DFT results

| compound | space group | case | theory | average electron effective mass [m_0] |
|---|---|---|---|---|
| Li2GeTeO6 | R3 | on the lattice of Li2ZrTeO6 | revTPSS | 0.51 |
| MgZn4S5 | R3m | at 8 GPa | BLYP | 0.19 |